Calculated properties

clean monoclinic ZrO2(-111) surface, surface Zr atom (bonded to 6 O, and to O of the adsorbate; 1.2 Å below the adsorbate-free surface's top heavy atom) beside reacted SiMe3(OH) (split into C3H9OSi (on Zr) and H (on O)), coverage 0.75 per nm²
functional: PBEsol ΔSCF on r²SCAN+rVV10 geometries
remark: its lab check passed, but had no case like this; its calibration, in a metal, may not carry over; other products may be lower; less sure for a transition metal in a compound
Zr 3d5/2 core-level binding energy (CLBE, from the surface's pre-adsorption vacuum level, aligned to one measured peak): 186.19 eV